DFT results

When half-Heusler TaFeSb [F-43m] is calculated with TPSS, the electron effective mass is 0.34 electron masses.

In experiments on unstrained MgSe (zincblende, F-43m), the band gap is 4.0 eV. We ran PBE0@PBE on rock-salt MgSe [Fm-3m] (+1.8% shear strain between [110] and [001]) and found that its theoretical smallest direct gap is 4.152 eV.